According to PBE0, InGaAlN3 (Cc) (+1.6% uniaxial strain along [010], other dimensions held) has a calculated E_g^dir of 3.303 eV.